Calculated properties

GGA-PBE predicts that hexagonal InCu2Ag3 (space group P-6m2) (-1.5% biaxial strain in the (0001) plane) has a mean atomic volume of 16.7 Å³ per atom.